Within r2SCAN+rVV10//rev-vdW-DF2, the reaction MoH2Cp2* + H* → MoHCp2* + H2* on Mo(110) (remark: the same calculation in rev-vdW-DF2 missed its lab check; an adsorbate's ring lies on the surface, and has nearly left its metal; the barrier may be far too high, as the path may not begin at the reactant's lowest pose; probably too high; only an estimate, as no saddle converged) is found to have an E<sub>a</sub> relative to separately adsorbed reactants of 3.14 eV.

Within RPBE//rev-vdW-DF2, the reaction Ru(chd)(CO)3* + O* → Ru(chd)(CO)2* + CO2* on Ru(10-15) precovered with 5.9 O per nm² (1.69 nm² cell, chd: 1,3-cyclohexadiene) (remark: a ligand is bound by another atom than usual; the layer rearranges into a higher form than its reference, and a lower one may exist; an adsorbed state may be short-lived; the barrier may be far too high, as the path may not begin at the reactant's lowest pose; the search may have missed a lower arrangement of the layer) is found to have an E<sub>a</sub> relative to separately adsorbed reactants of 1.54 eV.